Calculated properties

| crystal | case | functional | remark | log_10 r for barrier crossing from the gas phase (r in s⁻¹ per unoccupied site, p = 1 Torr, T = 200 °C) | log_10 r for barrier crossing from the gas phase (r in s⁻¹ per unoccupied site, p = 1 Torr, T = 300 °C) | log_10 r for barrier crossing from the gas phase (r in s⁻¹ per unoccupied site, p = 1 Torr, T = 400 °C) | log10(k/s⁻¹) from the adsorbed state at 100 °C | log10(k/s⁻¹) from the adsorbed state at 200 °C | log10(k/s⁻¹) from the adsorbed state at 300 °C |
|---|---|---|---|---|---|---|---|---|---|
| α-cristobalite SiO2(101) with a single-silanol surface concentration of 4.9 × 10¹⁴ cm⁻² | reaction Zr-O-H* + InMe3 → Zr-O-InMe2* + CH4 (next cycle's ligand exchange; following O-H* + ZrCl4 → O-ZrCl3* + HCl and then O-ZrCl3* + H2O → O-ZrCl2(OH)* + HCl and then O-ZrCl2(OH)* + H2O → O-ZrCl(OH)2* + HCl and then O-ZrCl(OH)2* + H2O → O-Zr(OH)3* + HCl; the grafted Zr is bonded to one O and one OH of the surface), A_cell = 1.63 nm² | transition-state theory on r2SCAN+rVV10 | this method missed its lab check on barriers | 3.7 | 2.9 | 2.4 | 5.3 | 6.6 | 7.4 |